Simulation summary

We ran r2SCAN molecular dynamics on the oxygen recoil atom in silica (SiO2) (α-quartz form, 0 K, 180-atom system, one knock-on event transferring 15.7 eV in the [0.1 0.09 -0.19 1] direction to an atom with 2 bonded Si neighbours, aimed 54° away from one, initial line of flight missing the Si site 1.0 Å ahead by 1.3 Å) and found that its elapsed time t at peak PE is 44.4 fs, its recoil atom displacement at peak potential energy is 2.58 Å, its O–O distance of closest approach in the simulation cell is 1.37 Å, its O–Si distance of closest approach in the simulation cell is 1.39 Å and its Si–Si distance of closest approach in the simulation cell is 2.26 Å.

We ran r2SCAN molecular dynamics on the germanium recoil atom in ordered Si0.5Ge0.5 [F-43m] (PKA coordinated by 4 Si, 144-atom supercell, 0 K, recoil direction [-0.2 -1 -0.57], 29° from the direction to a bonded neighbor, impact parameter 1.2 Å with the Si atom 2.1 Å ahead, single trajectory, PKA energy 22.6 eV) and found that its elapsed time t at peak PE is 148.6 fs, its recoil atom displacement at peak potential energy is 3.65 Å, its Ge–Ge distance of closest approach in the simulation cell is 2.02 Å, its Ge–Si distance of closest approach in the simulation cell is 1.79 Å and its Si–Si distance of closest approach in the simulation cell is 2.26 Å.

We ran r2SCAN molecular dynamics on the silicon recoil atom in silicon nitride (Si3N4) (structure: β-Si3N4, coordination: 4 N, cell: 182 atoms, temperature: 0 K, knock-on direction: approx. 3° off one of its bond axes heading toward that neighbor, angle from direction to a bonded neighbor: 3°, angle to c axis: 90°, impact parameter: 0.1 Å to N 1.7 Å ahead, recoil energy: 22.6 eV, one trajectory) and found that its elapsed time t at peak PE is 64.4 fs, its recoil atom displacement at peak potential energy is 0.12 Å, its N–N distance of closest approach in the simulation cell is 1.29 Å, its N–Si distance of closest approach in the simulation cell is 1.23 Å and its Si–Si distance of closest approach in the simulation cell is 2.34 Å.

When the silicon recoil atom in silicon (Si) [Fd-3m] (PKA bonded to 4 Si, 144-atom supercell, T = 0 K, recoil about 3° off [211] and 22° from the direction to a bonded neighbor, impact parameter 0.9 Å with the Si atom 2.2 Å ahead, single trajectory at a PKA energy of 15.7 eV) is calculated with r2SCAN molecular dynamics, the elapsed time t at peak PE is 103.0 fs, the recoil atom displacement at peak potential energy is 2.76 Å and the Si–Si distance of closest approach in the simulation cell is 1.68 Å.

We ran r2SCAN molecular dynamics on the aluminum recoil atom in aluminum nitride (AlN) [P63mc] (wurtzite phase, 61.6 eV PKA bonded to 4 N, 192 atoms, T = 0 K, launched ~3° off [11-20] and 33° off the vector to a bonded neighbor, aimed to miss the Al atom 3.1 Å ahead by 0.2 Å, one MD run) and found that its elapsed time t at peak PE is 65.4 fs, its recoil atom displacement at peak potential energy is 2.35 Å, its Al–Al distance of closest approach in the simulation cell is 1.39 Å, its Al–N distance of closest approach in the simulation cell is 1.27 Å and its N–N distance of closest approach in the simulation cell is 1.37 Å.